First-principles data

the tetragonal Au₂AgAl (100) surface (space group P4/mmm) (half a plane of Au termination above AgAl) was studied in DFT (r2SCAN), where its vacuum work function equals 4.7 eV.
the orthorhombic IrCuAl₂ (001) surface (space group Cmme) (half a plane of Cu termination above Al) was studied in DFT (r2SCAN), where its vacuum work function equals 4.5 eV.
the C15 ZrZn₂ (100) surface (space group Fd3̄m) (2 Zn termination above Zr) was studied in DFT (r2SCAN), where its vacuum work function equals 4.2 eV.
the cubic TbNi₄Au (111) surface (space group F4̄3m) (3 Ni termination above Au) was studied in DFT (r2SCAN), where its vacuum work function equals 4.6 eV.
Within DFT (r2SCAN), the cubic Nb₆RhPd (110) surface (space group Pm3̄) (RhPd termination above 2 Nb) is found to have a vacuum work function of 4.3 eV.
the tetragonal Sr₂MgGa₇ (112) surface (space group P4̄m2) (2 Ga termination above Sr₂MgGa₃) was studied in DFT (r2SCAN), where its vacuum work function equals 3.8 eV.
Within DFT (r2SCAN), the monoclinic NbRh (100) surface (space group P2/m) (Rh termination above NbRh) is found to have a vacuum work function of 4.5 eV.
A (100) slab of linnaeite (Co₃S₄) (2 S termination above 2 Co) was studied in DFT (r2SCAN), where its vacuum work function equals 5.6 eV.
The (01-12) surface of Sc5Hf3N8 (space group R-3m) (ending in Sc2Hf2N4 over Sc3HfN4) was studied in DFT (r2SCAN), where its vacuum work function equals 2.0 eV.
Within DFT (r2SCAN), the L21 Au₂HfIn (100) surface (half a plane of Au termination above HfIn) is found to have a vacuum work function of 4.5 eV.
Within DFT (r2SCAN), the orthorhombic Yb₈Si₁₁ (001) surface (space group Imm2) (Yb termination above Yb and 2 Si) is found to have a vacuum work function of 2.4 eV.
Within DFT (r2SCAN), the tetragonal SrRh₂B₂N (101) surface (space group I4/mmm) (half a plane of Sr termination above Rh) is found to have a vacuum work function of 2.6 eV.